DFT results

| Formula | System | Theory | Remark | Result |
|---|---|---|---|---|
| SiO2/4H-SiC(11-20) | Si atom (bonded to 1 O at 1.83 Å and 3 C at 1.85 to 1.86 Å; 1.9 Å from the defect's centre; 2.3 Å into the 4H-SiC from the interface) at a C vacancy (charge +1; spin moment 1 μB; 2.2 Å into the 4H-SiC from the interface) in a stack | PBEsol ΔSCF on HSE06 geometries | atoms' shifts narrowly missed their lab check; one small model of the interface; the mean of any spin-split line; atoms move off their sites; the frozen core made Si's shifts 12% too large in test molecules | Si 2p core-level shift relative to the mean binding energy inside defect-free 4H-SiC 1.36 eV |
| HfO2/SiO2 on Si(001) | Si atom (bonded to 3 O at 1.61 to 1.65 Å and 1 Si at 2.38 Å; 1.3 Å from the defect's centre; 1.7 Å into the amorphous SiO2 from the SiO2/HfO2 interface nearest the channel's upper face) at an O vacancy (charge 0; 1.6 Å into the amorphous SiO2 from the SiO2/HfO2 interface nearest the channel's upper face) in a stack | HSE06 ΔSCF | atoms' shifts narrowly missed their lab check; one small model of the interface; the frozen core made Si's shifts 12% too large in test molecules | Si 2p core-level shift relative to the same atom in the defect-free structure -0.39 eV |
| Si2N2O on (001)-oriented Si | Si atom (bonded to 1 F at 1.61 Å and 3 Si at 2.36 to 2.44 Å; bonded to the added F; 1.1 Å into the Si from the interface) at a Si dangling bond (backed by three Si) with added F (charge 0; 0.3 Å into the Si from the interface) in a stack | HSE06 ΔSCF | atoms' shifts narrowly missed their lab check; one small model of the interface; the frozen core made Si's shifts 12% too large in test molecules | Si 2p core-level shift relative to the same atom in the defect-free structure 1.07 eV |
| nitrided SiO2/Si(001) | Si atom (bonded to 1 H at 1.52 Å, 1 O at 1.65 Å and 2 Si at 2.33 to 2.34 Å; bonded to the added H; 1.3 Å into the Si from the interface) at a regular Si-Si bond with added H and OH (charge 0; 1.0 Å into the Si from the interface) in a stack | PBEsol ΔSCF on HSE06 geometries | atoms' shifts narrowly missed their lab check; one small model of the interface; the frozen core made Si's shifts 12% too large in test molecules | Si 2p core-level shift relative to the same atom in the defect-free structure 0.08 eV; Si 2p binding-energy shift excluding final-state screening, vs. the same atom with no defect -0.11 eV; core-hole screening contribution to the Si 2p shift with respect to the same atom in the absence of the defect 0.19 eV |
| Si3N4 on the polar faces of Al0.25Ga0.75N | Si atom (bonded to 1 H at 1.42 Å and 3 N at 1.76 to 1.79 Å; 2.7 Å from the defect's centre; 2.2 Å into the amorphous Si3N4 from the interface at the metal face (0001) of Al0.25Ga0.75N) at interstitial H (charge -1; 0.9 Å into the amorphous Si3N4 from the interface at the metal face (0001) of Al0.25Ga0.75N) in a stack | HSE06 ΔSCF | atoms' shifts narrowly missed their lab check; one small model of the interface; a bond of the stack has broken; the frozen core made Si's shifts 12% too large in test molecules | Si 2p core-level shift relative to the same atom in the defect-free structure -1.89 eV |
| HfO2/SiO2 on (001) Si0.75Ge0.25 coherently strained to silicon | Si atom (bonded to 2 Si at 2.31 to 2.35 Å and 1 Ge at 2.40 Å; 2.4 Å from the defect's centre; 1.7 Å into the Si0.75Ge0.25 from the Si0.75Ge0.25/SiO2 interface at the channel's upper face) at a Si vacancy with added 3 H (charge -1; 3.2 Å into the Si0.75Ge0.25 from the Si0.75Ge0.25/SiO2 interface at the channel's upper face) in a stack | r²SCAN ΔSCF on HSE06 geometries | atoms' shifts narrowly missed their lab check; one small model of the interface; the alloy is an ordered stand-in; the frozen core made Si's shifts 12% too large in test molecules | Si 2p core-level shift (CLS) from the mean binding energy inside the Si0.75Ge0.25 in the absence of the defect -1.44 eV |
| SiO2/Si0.75Ge0.25(001) system with the in-plane lattice parameter fixed to that of Si | Si atom (bonded to 3 Si at 2.34 to 2.35 Å and 1 Ge at 2.41 Å; 2.4 Å from the defect's centre; 7.5 Å into the Si0.75Ge0.25 from the interface) at interstitial H (charge -1; 8.7 Å into the Si0.75Ge0.25 from the interface) in a stack | HSE06 ΔSCF | atoms' shifts narrowly missed their lab check; one small model of the interface; the alloy is an ordered stand-in; the frozen core made Si's shifts 12% too large in test molecules | Si 2p core-level shift relative to the same atom in the defect-free structure -0.40 eV |
| a-HfO2/a-SiO2 stack | Si atom (bonded to 4 O at 1.58 to 1.72 Å; 4.2 Å from the defect's centre; 0.9 Å into the amorphous SiO2 from the interface) at interstitial H (charge +1; 0.9 Å into the amorphous SiO2 from the interface) in a stack | PBEsol ΔSCF on HSE06 geometries | atoms' shifts narrowly missed their lab check; one small model of the interface; the frozen core made Si's shifts 12% too large in test molecules | Si 2p core-level shift relative to the same atom in the defect-free structure 0.28 eV; Si 2p binding-energy shift excluding final-state screening, vs. the same atom with no defect 0.27 eV; core-hole screening contribution to the Si 2p shift with respect to the same atom in the absence of the defect 0.01 eV |